{"formula": "fluorinated m-HfO2(001) with 7.6 bridging F nm⁻², plus 0.9 nm⁻² O → 2 F replacements", "case": "recoil ejection of HfF from the surface, one trajectory at a recoil energy of 27.05 eV, collective outward-normal kick to HfF including bridging ligands, 5 Hf-O, 1 Hf-F and 1 F-Hf surface bonds, Hf 2.23 Å below the highest atom, 1.06 nm² cell, 0 K, departing species defined as the kicked atoms and any ligands hanging on them, excluding any that split off", "xc": "r2SCAN molecular dynamics", "restoring force acting on the outgoing fragment, t = 217.55 fs [eV/Å]": 0.17, "restoring force acting on the outgoing fragment, t = 243.5 fs [eV/Å]": -0.04, "restoring force acting on the outgoing fragment, t = 268.82 fs [eV/Å]": -0.57}